Computed values

Calculations on Si at 3.5 atoms per nm² sandwiched between hcp Ru(0001) leads (bottom-up layer sequence, 0° between close-packed rows) with DFT-r2SCAN (remark: an idealized interface) yield a net Bader charge per area of the Si of 1.2 e/nm².